Task: estimate the r2SCAN on r2SCAN+rVV10 geometries result for an N atom (in C9H24HfN3; bonded to 2 C and Hf; one of 3 alike) of the adsorbed product of the step O-H* + Hf(NEtMe)4 → O-Hf(NEtMe)3* + HNEtMe on hydroxylated α-Al2O3(0001) (5.1 terminal OH/nm², 5.1 bridging OH/nm²) (coverage 0.73 per nm²) (remark: the product may have lower forms).
Answer: Bader charge of N (ground state) -1.30 e, Bader charge of N (with the core hole, counting its charge) -1.21 e, adsorbate's gain of Bader electrons with the core hole (which overstates the charge transfer) 0.10 and range of the initial-state N 1s shifts over the like atoms (highest less lowest) 0.22 eV

Q: What does r2SCAN on r2SCAN+rVV10 geometries give for an N atom (bonded to 2 C and Hf; N-C 1.45 to 1.46 Å, N-Hf 2.06 Å) of intact adsorbed Hf(NEtMe)4 on bare Cu(111) surface (coverage 0.67 per nm²)?
A: The Bader charge of N (ground state) is -1.28 e.

Q: What does r2SCAN on r2SCAN+rVV10 geometries give for an N atom (in C8H26HfN4; bonded to 2 C and Hf; one of 2 alike) of reacted Hf(NMe2)4 (turned into C8H26HfN4 (with H2 from the slab, on O)) on OH-terminated β-Ga2O3(010) with 5.8 terminal and 5.8 bridging hydroxyls per nm² (coverage 0.73 per nm²) (remark: other products may be lower)?
A: The Bader charge of N (ground state) is -1.26 e, the Bader charge of N (with the core hole, counting its charge) is -1.19 e and the adsorbate's gain of Bader electrons with the core hole (which overstates the charge transfer) is 0.14.

Q: What does DFT (r2SCAN) give for C on Si's site next to Ti on Si's site in β-Si3N4 in P63/m (charge -2) (remark: the ground state's spin is unsure)?
A: The Bader charge of N (one atom 1.3 Å from the defect's centre) is -1.72 e, the Bader charge of N (one atom 2.1 Å from the defect's centre) is -1.89 e, the Bader charge of N (one atom 2.2 Å from the defect's centre) is -2.12 e, the Bader charge of Si (one atom 2.4 Å from the defect's centre) is 3.08 e, the Bader charge of N (one atom 2.4 Å from the defect's centre) is -1.88 e and the Bader charge of N (one atom 2.6 Å from the defect's centre) is -2.31 e.

Task: estimate the DFT (r2SCAN) result for a Be(B) center in h-BN (at the measured lattice, charge -1, atom: N with 2 B at 1.40 Å and 1 Be at 1.55 Å, 1.5 Å from the defect).
Answer: Bader charge of N (ground state) -2.25 e and change in the Bader charge of N (from the perfect crystal) -0.03 e

Q: What does r2SCAN on r2SCAN+rVV10 geometries give for an N atom (in C2H6N; bonded to 2 C, and to Si of the surface) of reacted Ta(NMe2)5 (split into C8H24FN4Ta (with F from the slab, with no bond to the surface) and C2H6N (on Si)) on Si(100)-(2×1), with one F on each dimer atom (coverage 0.85 per nm²) (remark: other products may be lower)?
A: The Bader charge of N (ground state) is -1.57 e, the Bader charge of N (with the core hole, counting its charge) is -1.36 e and the adsorbate's gain of Bader electrons with the core hole (which overstates the charge transfer) is 0.21.

Q: What does DFT (r2SCAN) give for a Ti(Hf)-N(O) pair in monoclinic HfO2 in P21/c (charge +3, on the O site with 3 Hf at 2.04 to 2.14 Å, atom: N with 2 O at 1.44 to 1.46 Å, 1 Ti at 1.99 Å and 2 Hf at 2.47 to 2.81 Å, part of the defect)?
A: The Bader charge of N (ground state) is -0.18 e.

Task: estimate the r2SCAN on r2SCAN+rVV10 geometries result for an N atom (in a molecule with no bond to the surface; bonded to 2 H and N) of intact adsorbed N2H4 on (101)-oriented α-cristobalite SiO2 with surface concentrations of 2.4 × 10¹⁴ OSi(CH3)3/cm² and 2.4 × 10¹⁴ OH/cm² (coverage 0.61 per nm²) (remark: one of several forms of this termination).
Answer: Bader charge of N (ground state) -0.80 e, Bader charge of N (with the core hole, counting its charge) -0.88 e and adsorbate's gain of Bader electrons with the core hole (which overstates the charge transfer) 0.13